DFT results

Within r²SCAN, a Zn atom (bonded to 4 O; 3.07 Å from the defect) at interstitial H (charge +1; as a hydroxyl; nearest metals Zn at 2.3 Å, Ga at 2.4 Å, Zn at 2.5 Å, Ga at 2.6 Å and Zn at 3.1 Å) in amorphous 1:1:4 indium-gallium-zinc oxide (remark: such values missed their lab check; a learned potential made the glass; includes a lasting rearrangement of the glass) is found to have a ⁶⁷Zn quadrupole coupling constant (C_Q) of -11.0 MHz and an EFG asymmetry parameter η of 0.43. Within ωB97M-V/C-PCM//B3LYP-D4, Si-O bond breaking by F⁻(aq) in a cluster model of hydrogen silsesquioxane (SiH2(OSiH3)-OSiH3) (plus 3 explicit H2O, etchant conc. 1 M, proceeding associatively) (remark: this method missed its lab check; no saddle was found, so a constrained structure stands in for it) is found to have a free energy of the Si–F bond-forming transition state TS1 relative to the isolated reactants at 25 °C of 47.3 kJ mol⁻¹ and a ΔG_TS2 relative to the free reactants (Si-O breaking, T = 25 °C) of 67.5 kJ mol⁻¹.